Calculated properties

| Crystal | Space group | System | Theory | Remark | Result |
|---|---|---|---|---|---|
| an O vacancy in amorphous In-Ga-Zn oxide (In:Ga:Zn = 2:1:1) | - | 171-atom sample no. 3, Fermi level at the conduction band minimum, against ½O2 | HSE06 | a learned potential made the glass; not checked against measurements | lowest formation energy plus long-range migration barrier (charge +2) 3.05 eV |
| HfSi2 | Cmcm, no. 63 | migration of a lattice Hf atom into a neighboring V_Hf site, 3.64 Å jump with fractional vector 0, 0, -1 | r2SCAN + a wind-force scattering model | this method missed its lab check; another atom leaves its site on the way; its sign is often wrong in transition metals | electron-wind coefficient K, the wind's effective charge times the resistivity (negative if pushed along the electron flow) (current along the jump) -70 μΩ cm |